crystal, symmetry, case, functional, remark, Fe–B interatomic distance (3 closest B neighbours) [Å], harmonic iron–boron stretch constant for the 3 closest boron atoms [eV/Å²], separation between iron and its 4th closest neighboring boron atom [Å], k_stretch(Fe–B) for the 4th nearest B [eV/Å²], Fe–As interatomic distance (3 closest As neighbours) [Å], harmonic iron–arsenic stretch constant for the 3 closest arsenic atoms [eV/Å²]
cubic BAs, F-43m, "interstitial Fe, charge +1, 3 unpaired electrons", r2SCAN meta-GGA, "rough, as its electronic state depends on the k-points", 2.11, 4.2, 2.15, 5.0, 2.46, 4.3